First-principles data

crystal; space group; theory; formation energy [eV/atom]
MnPrSi2; Cmcm; r2SCAN; -0.64
Cs2SrCuBr6; P4/mmm; r²SCAN+rVV10; -1.64
CoCs3I5; Pnma; r²SCAN+U+rVV10; -1.33
Y4Si2C; C2/m; r2SCAN; -0.66
Na9ScMo6O24; R-3; r2SCAN; -2.31
Nb4Cr2Ge3C3; C2/c; r2SCAN; -0.39
BiGd3O4Cl4; Amm2; r2SCAN; -2.89
Cu5Pd; Amm2; r2SCAN; -0.03
BaHfSe3; Cmcm; r²SCAN+rVV10; -1.84
Ac3PrRb4O8; R-3m; r2SCAN; -2.74
C14H15N3; P-1; r²SCAN+rVV10; 0.02
Sn4Pd2LaBa; Amm2; r2SCAN; -0.80
ordered FeGa0.5Al0.5; P4/mmm; r2SCAN; -0.18
PuTlTeO6; C2/m; r2SCAN; -1.78
ThNiSi; I41md; r2SCAN; -0.83
Zn7La; Immm; r2SCAN; -0.27
PbKRb2Br6; P2_1/c; r²SCAN+rVV10; -1.48
PbZr3C2 MAX phase; -; r2SCAN; -0.90
GaLa2Si3; Imm2; r2SCAN; -0.76
HfRb2Cl4F2; C2/m; r²SCAN+rVV10; -2.81
Au2IrLa5N; Cmc2_1; r2SCAN; -0.95
In3AgPdIrY3; P-6; r2SCAN; -0.76
Ca3Co4Sn4; I-43m; r2SCAN; -0.26
Rh6BaSb4; P-6m2; r2SCAN; -0.56
AgGaSe2O6; Pnma; r2SCAN; -1.04
Ba2O2F2; P2_1/c; r2SCAN; -3.04
Al3Ir2Y2; C2/m; r2SCAN; -0.95
LaNdAl2O6; Imm2; r2SCAN; -3.59
Gd2UN4; Pbam; r2SCAN; -1.76
Y3RuPt2; Cmmm; r2SCAN; -0.98
CeAg3Cl7; Cm; r²SCAN+rVV10; -1.36
CuIrMg4; I422; r2SCAN; -0.28